Computed values

Calculations on Cd2S3TeZn2 in Cm with MACE-MPA-0 (machine-learned potential) yield an E_form of -0.64 eV atom⁻¹.